bare Ir(111) surface, ordered monolayer of the thiol C11H25NS (R-SH → RS* + ½ H2, R = 11-aminoundecyl), 4.49 × 10¹⁴ molecules/cm², 2 per cell; rev-vdW-DF2 (remark: not checked against measurements; a thicker slab probably binds a little more strongly); reaction energy per molecule (from the uncoated surface and the gas, negative if favourable) -2.72 eV; reaction energy per area (from the uncoated surface and the gas, negative if favourable) -12.2 eV/nm²
clean monoclinic HfO2(001), ordered monolayer of the phosphonic acid C6H6F9O3P (R-PO(OH)2 → RPO3H* + H*, R = 1H,1H,2H,2H-perfluorohexyl, H* on a surface anion), 2.53 × 10¹⁴ molecules/cm², 2 per cell; rev-vdW-DF2 (remark: not checked against measurements; the surface may rebuild to a lower form; protons moved, so the layer isn't quite the equation's product; includes a rearrangement of the surface); reaction energy per molecule (from the uncoated surface and the gas, negative if favourable) -4.23 eV; reaction energy per area (from the uncoated surface and the gas, negative if favourable) -10.7 eV/nm²